First-principles data

| Formula | System | Theory | Remark | NQCC C_Q for ¹⁷O [MHz] | Quadrupole asymmetry parameter η |
|---|---|---|---|---|---|
| non-crystalline Ga-Zn oxide of metal composition Ga:Zn = 1:2 | O atom (neighbours Zn at 1.87 Å (which has 4 O), Zn at 1.88 Å (4 O), Zn at 1.93 Å (4 O); 2.84 Å from the defect) at an O vacancy holding one H (charge -1; as H on metal; the missing O was bonded to 4 Zn; nearest metals Zn at 1.6 Å, Zn at 1.8 Å, Zn at 1.9 Å, Zn at 2.1 Å and Zn at 2.9 Å) | LAK on r2SCAN geometries | such values missed their lab check; a learned potential made the glass; it may ionize in a larger cell; metals trap two of the electrons, and in HSE06 such forms are almost never as stable as charge +1 | 4.08 | 0.62 |